Q: What does SCAN give for Si(111) (9.4 Å film, hydrogen-capped)?
A: The theoretical smallest direct gap is 2.202 eV.
In the lab, bulk Si (diamond structure, Fd-3m) shows a smallest direct gap of 3.35 eV (at Gamma point).